Calculated properties

PBEsol predicts that neutral Ne at an interstitial site (Ne(i)) in OsBaTeO6 in P312 (27-atom cell) has a net magnetic moment of the simulation cell (spin only) of 5.999 μ_B and a maximum site-projected spin moment of 1.511 μ_B. LDA gives a Ti-for-vanadium substitution (Ti(V)) in VCa2O3 in C2/m (1 in 8) a net magnetic moment of the simulation cell (spin only) of 1 μ_B and a maximum site-projected spin moment of 2.710 μ_B.